First-principles data

PBEsol ΔSCF on r²SCAN+rVV10 geometries gives a surface Si atom (bonded to H and 3 Si; 0.2 Å below the adsorbate-free surface's top heavy atom) beside reacted SiH4 (split into SiH3 (on Si) and H (on Si)) on bare Si(100), with buckled dimers (p(2×2)) (coverage 0.85 per nm²) (remark: its lab check passed, but had no case like this; other products may be lower) a BE(Si 2p3/2) relative to E_vac of the surface prior to adsorption (single-line experimental calibration) of 104.26 eV and a Si 2p3/2 relative binding energy (substrate line set to zero) of -0.08 eV.
RPBE ΔSCF on r²SCAN+rVV10 geometries predicts that a surface Si atom (bonded to 4 Ni and Si, and to Si of the adsorbate; 0.1 Å above the adsorbate-free surface's top heavy atom) beside reacted SiCl4 (split into Cl3Si (on Ni and Si) and Cl (on Si)) on bare NiSi(010), in the setting Pnma, whose b is the shortest axis (coverage 0.89 per nm²) (remark: its lab check passed, but had no case like this; the thin slab distorts; the surface is metastable, as it has a lower form; other products may be lower) has an EB(Si 2p3/2) (EF = 0, calibrated to one experimental line) of 99.28 eV and a Si 2p3/2 relative binding energy (substrate line set to zero) of -0.40 eV.